Computed values

A complex of interstitial H and interstitial H in monoclinic HfO2 [P2_1/c] (charge -1, spin 1/2, about Ci symmetry, nucleus: H with 1 H at 0.84 Å and 2 Hf at 2.05 to 2.48 Å, part of the defect and with the most spin, mean of 2 alike) was studied in HSE06 hybrid DFT (remark: this charge is never the stable one), where its isotropic hyperfine constant a of the ¹H nucleus equals 137 MHz, its ¹H anisotropic hyperfine constant b (A∥ = a + 2b) equals 14.2 MHz, its atomic spin population (Voronoi partitioning) equals 0.210 electrons, its site-projected net spin of s character (PAW sphere) equals 0.035 electrons and its p-orbital spin population in the atom's PAW sphere equals 0.007 electrons.

Within B3LYP-D4/C-PCM, TS2 for Si–O cleavage in Si(OSiH3)2(OCH3)-OSiH3 (SiO2 cluster model) by F⁻ in water (3 further explicit waters, etchant at 1 mol/L, associative path; at this point: Si-O breaks) is found to have a Si–O distance to the leaving group of 2.461 angstrom and an imaginary frequency (absolute value) of 138 cm-1.